SevenNet-0 (machine-learned potential) gives wurtzite gallium nitride (-2% (0001) biaxial strain) a strain energy per atom of 11.79 meV/atom and a mean in-plane stress σ∥ (positive = tensile) of -8.280 GPa.
GFN1-xTB (tight binding) predicts that fluorite-type cobalt disilicide (+0.75% [001] uniaxial strain) has a strain energy per atom of 0.239 meV/atom and a stress along the uniaxial loading direction (positive for tension) of 0.693 GPa.
GGA-PBEsol predicts that rutile-type silica (+2% uniaxial deformation along [110], cell otherwise fixed) has a strain energy per atom of 5.547 meV/atom and a stress along the uniaxial loading direction (positive for tension) of 11.09 GPa.
PET-OMat-S (machine-learned potential) gives lanthanum hexaboride (Pm-3m, No. 221) (-0.8% (001) biaxial strain) a strain energy per atom of 1.895 meV/atom and a mean in-plane stress σ∥ (positive = tensile) of -3.794 GPa.
PET-OMat-S (machine-learned potential) predicts that cubic boron arsenide (+1.6% (111) biaxial strain, out-of-plane dimension fixed) has a strain energy per atom of 7.307 meV/atom and a mean in-plane stress σ∥ (positive = tensile) of 5.077 GPa.
SCAN gives rock-salt lead selenide (-1.5% (111) biaxial strain) a strain energy per atom of 3.284 meV/atom and a mean in-plane stress σ∥ (positive = tensile) of -1.202 GPa.
EAM (force field) gives bcc sodium (+0.5% (110) biaxial strain) a strain energy per atom of 0.087 meV/atom and a mean in-plane stress σ∥ (positive = tensile) of 0.070 GPa.
PET-OMAD-S (machine-learned potential) predicts that C15 HfW2 (+1% uniaxial deformation along [111], cell otherwise fixed) has a strain energy per atom of 1.840 meV/atom and a stress along the uniaxial loading direction (positive for tension) of 3.263 GPa.
PET-MAD-S 1.6 (machine-learned potential) predicts that B2 ScRu (Pm-3m) (+1% biaxial strain in the (001) plane, other dimensions held) has a strain energy per atom of 3.191 meV/atom and a mean in-plane stress σ∥ (positive = tensile) of 3.009 GPa.
PBE+D3(BJ) gives cubic diamond (carbon) (+2% (001) biaxial strain) a strain energy per atom of 15.26 meV/atom and a mean in-plane stress σ∥ (positive = tensile) of 20.88 GPa.
Tersoff (force field) predicts that 2H-Si0.5Ge0.5 (+1.2% (0001) biaxial strain) has a strain energy per atom of 3.766 meV/atom and a mean in-plane stress σ∥ (positive = tensile) of 2.321 GPa.
Stillinger-Weber (force field) gives zinc-blende ZnS (-0.75% [111] uniaxial strain) a strain energy per atom of 0.229 meV/atom and a stress along the uniaxial loading direction (positive for tension) of -0.465 GPa.
PET-MAD-S 1.6+D3(BJ) (machine-learned potential) gives wurtzite aluminum nitride (-2.25% (0001) biaxial strain) a strain energy per atom of 15.72 meV/atom and a mean in-plane stress σ∥ (positive = tensile) of -11.34 GPa.
GGA-PBEsol gives cubic perovskite potassium tantalate (-1% (001) biaxial strain) a strain energy per atom of 4.435 meV/atom and a mean in-plane stress σ∥ (positive = tensile) of -5.375 GPa.
MACE-MPA-0 (machine-learned potential) predicts that zinc-blende ZnSe (F-43m, No. 216) (+1% (001) biaxial strain) has a strain energy per atom of 0.997 meV/atom and a mean in-plane stress σ∥ (positive = tensile) of 0.665 GPa.
GGA-PBEsol predicts that Hf2Ge (I4/mcm, No. 140) (-1.2% (001) biaxial strain) has a strain energy per atom of 5.310 meV/atom and a mean in-plane stress σ∥ (positive = tensile) of -3.801 GPa.
MACE-MPA-0+D3(BJ) (machine-learned potential) gives rutile SnO2 (P42/mnm) (-2% biaxial strain in the (001) plane) a strain energy per atom of 8.903 meV/atom and a mean in-plane stress σ∥ (positive = tensile) of -5.960 GPa.
PET-OMat-S+D3(BJ) (machine-learned potential) predicts that SrMg2Sb2 (P-3m1, No. 164) (+2% (0001) biaxial strain, out-of-plane dimension fixed) has a strain energy per atom of 7.502 meV/atom and a mean in-plane stress σ∥ (positive = tensile) of 1.936 GPa.
PET-OMat-S (machine-learned potential) predicts that In2AlN3 (I-4m2, No. 119) (+1.2% [001] uniaxial strain) has a strain energy per atom of 0.719 meV/atom and a stress along the uniaxial loading direction (positive for tension) of 1.359 GPa.
GGA-PBEsol predicts that delafossite copper gallium oxide (+2.4% (0001) biaxial strain, out-of-plane dimension fixed) has a strain energy per atom of 11.58 meV/atom and a mean in-plane stress σ∥ (positive = tensile) of 7.085 GPa.
r²SCAN gives SiSn (P63mc) (+1.5% biaxial strain in the (0001) plane) a strain energy per atom of 5.762 meV/atom and a mean in-plane stress σ∥ (positive = tensile) of 2.213 GPa.
non-SCC DFTB (tight binding) gives boron nitride (F-43m, No. 216) (+1% (001) biaxial strain, out-of-plane dimension fixed) a strain energy per atom of 2.750 meV/atom and a mean in-plane stress σ∥ (positive = tensile) of 6.778 GPa.
SevenNet-0 (machine-learned potential) predicts that beta-sodium azide (+3% uniaxial deformation along [11-20], cell otherwise fixed) has a strain energy per atom of 1.564 meV/atom and a stress along the uniaxial loading direction (positive for tension) of 1.045 GPa.
PET-OMat-S (machine-learned potential) gives AlB2-type magnesium diboride (P6/mmm, No. 191) (-1.5% uniaxial deformation along [11-20], cell otherwise fixed) a strain energy per atom of 3.033 meV/atom and a stress along the uniaxial loading direction (positive for tension) of -6.661 GPa.